bilayer of H-WSTe (S-W-Te from the bottom) on H-WSTe (Te-W-S from the bottom) in AbA BaB stacking, sites lettered from the bottom, anions in capitals / rev-vdW-DF2 (remark: not checked against measurements) / in-plane rigid-layer mode frequency 13.3 cm⁻¹ / interlayer breathing mode frequency in the rigid-layer approximation 27.8 cm⁻¹
cubic gallium(III) arsenide, Be_Ga-As_Ga, in its lowest form at each charge / DD-r2SCAN / relaxation volume of the defect with charge 0 -5.2 Å^3 / biaxial strain coefficient of the formation energy, (001) plane, tensile strain positive, charge state q = 0 28 meV/% / rate of change of the formation energy with uniaxial-stress tensile strain along [110], q = 0, lowest value over orientations 8 meV/% / highest slope of formation energy vs. tensile strain among defect orientations, uniaxial stress along [110], charge 0 19 meV/%